Calculated properties

When Zr2AuGa [Pmm2] is calculated with DFT-r2SCAN, the volume is 19.2 Å^3/atom.